Simulation summary

Calculations on the etch step *HfF + HF(g) → *HfF-F + H (on 1 O) (HF splitting its H-F bond; once the site has reacted with 1 HF) on bare a-HfO2 (in-plane supercell area: 1.19 nm2) with r2SCAN+rVV10 (remark: one patch of a glass that a learned potential made) yield a hafnium-fluorine distance in the transition-state geometry, for the bond that forms of 2.41 Å, a F-H separation at the saddle point (bond broken in the reaction) of 1.16 Å and a lower bound on the imaginary frequency of the transition state of 475 cm^-1.